| Crystal | Symmetry | System | Functional | Remark | Density of states N(E) averaged over approximately EF ± 0.2 eV [states/eV per atom] |
|---|---|---|---|---|---|
| ZrTiSe3Te | Pm | sheet, 1 layer | PBE+D3(BJ) | doubtful | 0.250 |
| WNbS4 | Pm | 2D sheet, 2 ML | DFT-PBE | - | 0.368 |
| delta-WN | P-6m2 | (11-20) surface, 8.5 Å film | DFT (LDA) | - | 0.545 |
| La2Ni2In | P4/mbm | (100) surface, 11.3 Å film | DFT-PBEsol | - | 0.778 |